Simulation summary

According to ωB97X-D3(BJ), gaseous InCl2(dmp)⁻ (doublet, anion of: dichloro(3-dimethylaminopropyl)indium) has an angle between the In–C and In–N bonds of 74 °, a bond angle ∠(Cl–In–Cl) of 103 °, a narrowest Cl–In–N angle of 83 ° and a largest Cl–In–N bond angle of 173 °.